DFT results

DFT (PBEsol) gives the neutral Te vacancy (VTe) in Pd4Ag3Te (I4/mmm) (32-atom cell, from the pure elements) an energy of formation of 2.31 eV.
DFT (PBEsol) predicts that a neutral As-on-Bi antisite in SrBiAs (Cmcm) (30-atom cell, from the pure elements) (remark: doubtful) has an energy of formation of 0.02 eV.
MACE-MPA-0+D3(BJ) (machine-learned potential) predicts that the neutral O vacancy (VO) (site 2 of 2) in BaSr2Ti3O9 (P-3m1) (30-atom cell, from the pure elements) has an energy of formation of 5.26 eV.
rVV10 predicts that a neutral Se vacancy (next to 2 Ni and 1 Rh) in RhNi3Se8 (P-3m1) (36-atom cell, from the pure elements) has an energy of formation of 1.24 eV.
DFT (PBEsol) predicts that a neutral Cr antisite on the Ru site (CrRu) in Cr2Ru (Fd-3m) (24-atom cell, Cr-rich) has an energy of formation of 0.89 eV.
r2SCAN+SOC predicts that the neutral S vacancy (VS) (next to 4 Pb and 2 Sn) in Pb3SnS4 (P-1) (32-atom cell, from the pure elements) (remark: doubtful: it includes the strain energy of another functional's geometry) has an energy of formation of 1.85 eV.
DFT (PBEsol) gives a neutral Zn antisite on the Ir site (ZnIr) (next to 4 Ir, 6 Ti and 2 Zn) in Ti5Ir6Zn (C2/m) (24-atom cell, from the pure elements) an energy of formation of 1.31 eV.
r2SCAN meta-GGA gives the neutral N vacancy (VN) in Sc9Al3N2 (P-3m1) (28-atom cell, from the pure elements) an energy of formation of 4.98 eV.
DFT-LDA predicts that a neutral I antisite on the Ca site (ICa) in CaCdI4 (C2/m) (36-atom cell, from the pure elements) (remark: doubtful: it includes the strain energy of another functional's geometry) has an energy of formation of 6.10 eV.
r2SCAN meta-GGA gives the neutral Si vacancy (VSi) (site 2 of 2) in BaSr2Mn2Si4O14 (C2) (46-atom cell, from the pure elements) (remark: doubtful) an energy of formation of 10.79 eV.
HSE06 hybrid DFT gives the neutral Ga vacancy (VGa) in La4GaSb (C2/c) (24-atom cell, from the pure elements) (remark: doubtful: it includes the strain energy of another functional's geometry) an energy of formation of 2.38 eV.
DFT-LDA gives a neutral O interstitial defect (O_i) in HfRh2Cu (P4/mmm) (32-atom cell, from the pure elements) (remark: doubtful: it includes the strain energy of another functional's geometry) an energy of formation of -1.78 eV.
PET-OMat-S (machine-learned potential) predicts that a neutral Pt antisite on the Mg site (PtMg) in Cu3Au-type MgPt3 (32-atom cell, Pt-rich) has an energy of formation of -0.19 eV.
HSE06 hybrid DFT gives a neutral S vacancy (site 2 of 3) in BaSbGaS4 (P21/m) (28-atom cell, from the pure elements) (remark: doubtful: it includes the strain energy of another functional's geometry) an energy of formation of 1.82 eV.
HSE06 hybrid DFT predicts that a neutral O vacancy in Ti2AlO (P63/mmc) (32-atom cell, from the pure elements) (remark: doubtful: it includes the strain energy of another functional's geometry) has an energy of formation of 5.20 eV.
r2SCAN meta-GGA predicts that the neutral Ge vacancy (VGe) in wurtzstannite Cu2MnGeSe4 (32-atom cell, from the pure elements) has an energy of formation of 2.23 eV.
PET-OMat-S (machine-learned potential) gives a neutral N vacancy (site 3 of 3) in YSc3In2N6 (C2) (36-atom cell, from the pure elements) an energy of formation of 2.49 eV.
DFT (PBEsol) predicts that the neutral Sc vacancy (VSc) (8-fold site) in Sc5As3 (P63/mcm) (48-atom cell, Sc-rich) has an energy of formation of 1.10 eV.
MS1 predicts that a neutral Cu interstitial defect (Cu_i) in LaAuS2 (Pbcm) (32-atom cell, from the pure elements) (remark: doubtful: it includes the strain energy of another functional's geometry) has an energy of formation of 1.70 eV.
r2SCAN+D3(BJ) predicts that the neutral K vacancy (VK) in KLi6TaO6 (R-3m) (56-atom cell, from the pure elements) has an energy of formation of 3.94 eV.
mBEEF predicts that the neutral Bi vacancy (VBi) (next to 6 Te) in Bi2Sb4S2Te7 (P3m1) (45-atom cell, from the pure elements) (remark: doubtful: it includes the strain energy of another functional's geometry) has an energy of formation of 2.03 eV.
r2SCAN+D3(BJ) predicts that a neutral O vacancy (site 3 of 3) in La2HfO5 (C2/c) (48-atom cell, from the pure elements) (remark: doubtful: the cell isn't fully relaxed) has an energy of formation of 6.88 eV.
PET-OMat-S (machine-learned potential) gives a neutral Sn-on-Ge antisite (site 1 of 5) in Sn2Ge5Si (Pmm2) (32-atom cell, from the pure elements) an energy of formation of 0.20 eV.
r2SCAN meta-GGA predicts that the neutral Pd vacancy (VPd) in RaPdO3 (P63mc) (30-atom cell, from the pure elements) has an energy of formation of 5.25 eV.